According to HSE, neutral antisite calcium on the platinum sublattice (Ca$_{\mathrm{Pt}}$) in PtMg$_2$Ca (Pnma, orthorhombic) (periodic cell with 32 atoms) has a near-Fermi-level density of states (DOS, window half-width ≈ 0.4 eV) of 0.419 states/eV per atom.

According to HSE, Pt$_3$CoZr$_2$Si$_4$ (P$\bar{4}$m2, tetragonal) (remark: doubtful) has a largest local magnetic moment (spin contribution) of 1.417 μB.